Relaxed structures from a DFT study of Be on In's site next to O on P's site in InP (F-43m)

They can include metastable forms, forms that only their symmetry keeps from distorting, and reference structures, such as a clean host or a free molecule. Many lattices were held, and may come from another functional. Learned potentials proposed many of the starting structures, and made any amorphous part.

A supercell with the defect (1 Be, 31 In, 1 O and 31 P atoms), relaxed in r2SCAN:
64
Lattice="0 0 11.8134 0 11.8135 0 -11.8135 0 0" pbc="T T T"
In -2.876 3.036 0.221
P -10.455 7.277 1.282
P -4.438 1.469 1.515
P -10.414 1.57 1.469
P -7.37 4.44 1.467
P -4.337 7.306 1.47
P -7.392 10.326 1.485
P -1.471 10.352 1.47
O -1.795 4.104 1.803
In -8.916 0.03 2.934
In -0.218 3.031 2.876
In -2.876 5.686 2.871
In -8.923 5.925 2.85
In -11.809 8.803 2.855
In -5.878 8.807 2.935
In -5.947 2.938 2.969
In -2.974 11.78 2.971
P -10.414 4.438 4.337
P -1.47 7.303 4.338
P -7.42 1.465 4.442
P -1.514 1.467 4.44
P -4.437 4.392 4.438
P -7.408 7.352 4.39
P -10.367 10.31 4.39
P -4.44 10.3 4.444
In -2.974 2.936 5.941
In -8.917 2.973 5.877
In -11.804 5.918 5.889
In -5.908 5.909 5.907
In -2.934 8.808 5.877
In -8.852 8.87 5.871
In -5.916 11.809 5.912
In 0 11.811 5.909
P -10.367 1.517 7.41
P -4.44 1.463 7.421
P -7.392 4.422 7.394
P -1.471 4.437 7.369
P -10.323 7.395 7.361
P -4.386 7.351 7.41
P -7.385 10.333 7.387
P -1.48 10.322 7.398
In -5.871 8.871 8.849
In -8.852 0.036 8.85
In -2.934 0.029 8.912
In -5.878 2.972 8.914
In -11.81 3.051 8.918
In -8.873 5.918 8.87
In -2.854 5.921 8.922
In -11.804 8.842 8.878
P -7.361 7.398 10.322
P -10.323 10.359 10.326
P -7.408 1.517 10.369
P -1.47 1.569 10.418
P -4.337 4.437 10.415
P -10.455 4.625 10.443
P -4.386 10.311 10.369
P -1.274 7.26 10.461
Be -11.444 6.261 11.46
In -11.804 0.018 11.803
In -5.908 0 11.812
In -8.923 3.057 11.796
In -5.891 5.922 11.799
In -2.854 8.799 11.8
In -8.873 8.85 11.803

A supercell with the defect (1 Be, 31 In, 1 O and 31 P atoms), relaxed in HSE06:
64
Lattice="0 0 11.8134 0 11.8135 0 -11.8135 0 0" pbc="T T T"
In -5.91 11.812 -0.001
In -2.881 3.03 0.227
P -10.449 7.283 1.28
P -4.441 1.465 1.52
P -10.416 1.572 1.471
P -7.368 4.442 1.466
P -4.335 7.305 1.472
P -7.393 10.326 1.485
P -1.471 10.353 1.468
O -1.808 4.094 1.813
In -8.922 5.923 2.85
In -8.917 0.029 2.934
In -0.225 3.029 2.878
In -2.881 5.68 2.877
In -11.811 8.802 2.853
In -5.877 8.806 2.934
In -5.949 2.935 2.971
In -2.975 11.776 2.974
P -10.416 4.437 4.334
P -1.472 7.302 4.336
P -7.423 1.464 4.443
P -1.517 1.464 4.442
P -4.441 4.387 4.442
P -7.407 7.352 4.389
P -10.368 10.31 4.389
P -4.441 10.297 4.445
In -2.975 2.932 5.943
In -8.917 2.974 5.878
In -11.803 5.917 5.886
In -5.91 5.907 5.909
In -2.932 8.808 5.879
In -8.852 8.87 5.87
In -11.812 11.812 5.909
In -5.917 11.808 5.913
P -10.368 1.518 7.411
P -4.441 1.462 7.423
P -7.393 4.422 7.395
P -1.471 4.438 7.367
P -10.323 7.395 7.358
P -4.386 7.351 7.409
P -7.386 10.334 7.387
P -1.479 10.324 7.396
In -5.869 8.873 8.848
In -8.852 0.038 8.851
In -2.931 0.029 8.913
In -5.878 2.973 8.914
In -11.81 3.054 8.919
In -8.871 5.922 8.869
In -2.852 5.919 8.921
In -11.799 8.846 8.875
P -7.358 7.4 10.321
P -10.323 10.363 10.325
P -7.407 1.519 10.369
P -1.471 1.571 10.419
P -4.335 4.435 10.415
P -10.449 4.627 10.439
P -4.385 10.312 10.37
P -1.272 7.267 10.452
Be -11.436 6.27 11.451
In -11.804 0.021 11.803
In -8.922 3.057 11.799
In -5.887 5.923 11.797
In -2.852 8.798 11.8
In -8.871 8.852 11.798

A supercell with the defect (1 Be, 31 In, 1 O and 31 P atoms), relaxed in PBEsol:
64
Lattice="0 0 11.8134 0 11.8135 0 -11.8135 0 0" pbc="T T T"
In -2.88 3.031 0.227
P -10.453 7.282 1.28
P -4.441 1.465 1.52
P -10.415 1.571 1.468
P -7.368 4.442 1.464
P -4.337 7.307 1.47
P -7.392 10.326 1.484
P -1.472 10.354 1.468
O -1.798 4.101 1.807
In -8.922 5.925 2.849
In -8.917 0.03 2.933
In -0.224 3.025 2.882
In -2.881 5.681 2.876
In -11.81 8.804 2.853
In -5.878 8.805 2.934
In -5.949 2.938 2.97
In -2.976 11.776 2.974
P -10.415 4.439 4.335
P -1.47 7.303 4.336
P -7.422 1.464 4.443
P -1.519 1.462 4.445
P -4.442 4.388 4.443
P -7.408 7.351 4.389
P -10.368 10.31 4.389
P -4.442 10.297 4.446
In -2.977 2.933 5.944
In -8.917 2.974 5.877
In -11.804 5.919 5.887
In -5.909 5.909 5.908
In -2.933 8.807 5.877
In -8.852 8.871 5.87
In -5.918 11.808 5.913
In 0.001 11.811 5.91
P -10.368 1.518 7.411
P -4.442 1.462 7.424
P -7.393 4.423 7.394
P -1.472 4.439 7.366
P -4.384 7.35 7.41
P -10.323 7.396 7.36
P -7.386 10.333 7.388
P -1.48 10.323 7.398
In -8.852 0.037 8.85
In -5.868 8.873 8.847
In -2.932 0.03 8.914
In -5.878 2.973 8.915
In -11.81 3.054 8.916
In -8.872 5.921 8.869
In -2.851 5.922 8.923
In -11.803 8.843 8.877
P -7.359 7.401 10.32
P -10.323 10.36 10.325
P -7.408 1.517 10.369
P -1.469 1.571 10.418
P -4.336 4.436 10.414
P -10.453 4.627 10.439
P -4.384 10.311 10.371
P -1.268 7.261 10.46
Be -11.433 6.267 11.454
In -11.804 0.019 11.802
In -5.908 -0.001 11.812
In -8.922 3.057 11.795
In -5.888 5.924 11.796
In -2.851 8.798 11.798
In -8.871 8.851 11.8

A supercell with the defect (1 Be, 31 In, 1 O and 31 P atoms), relaxed in RPBE:
64
Lattice="0 0 11.8134 0 11.8135 0 -11.8135 0 0" pbc="T T T"
In -2.874 3.038 0.209
P -10.476 7.258 1.281
P -4.438 1.468 1.51
P -10.407 1.572 1.466
P -7.362 4.443 1.464
P -4.337 7.313 1.471
P -7.4 10.321 1.485
P -1.467 10.358 1.465
O -1.753 4.146 1.76
In -8.919 5.926 2.846
In -8.919 0.031 2.933
In -0.207 3.034 2.872
In -2.873 5.697 2.869
In -11.812 8.804 2.852
In -5.879 8.808 2.932
In -5.944 2.938 2.969
In -2.974 11.781 2.97
P -10.407 4.441 4.335
P -1.47 7.308 4.34
P -7.421 1.464 4.442
P -1.51 1.467 4.439
P -4.438 4.397 4.438
P -7.41 7.352 4.389
P -10.371 10.308 4.39
P -4.44 10.299 4.443
In -2.973 2.937 5.938
In -8.919 2.974 5.876
In -11.796 5.924 5.887
In -5.914 5.911 5.912
In -2.934 8.807 5.878
In -8.852 8.872 5.872
In -5.915 11.809 5.91
In -0.002 11.806 5.915
P -10.371 1.518 7.413
P -4.44 1.463 7.42
P -7.4 4.422 7.399
P -1.468 4.442 7.362
P -4.384 7.348 7.413
P -10.322 7.397 7.367
P -7.385 10.334 7.388
P -1.483 10.315 7.405
In -8.853 0.036 8.849
In -5.871 8.872 8.849
In -2.934 0.028 8.913
In -5.879 2.974 8.911
In 0.001 3.055 8.918
In -8.887 5.91 8.885
In -2.847 5.921 8.924
In -11.812 8.83 8.891
P -7.366 7.398 10.323
P -10.322 10.354 10.324
P -7.41 1.518 10.369
P -1.471 1.567 10.412
P -4.337 4.435 10.407
P -4.384 10.307 10.373
P -10.477 4.626 10.463
P -1.266 7.237 10.484
Be -11.454 6.245 11.476
In -11.797 0.02 11.796
In -8.92 3.062 11.795
In -5.886 5.927 11.793
In -8.887 8.836 11.81
In -2.847 8.796 11.798
In -5.915 11.808 11.811
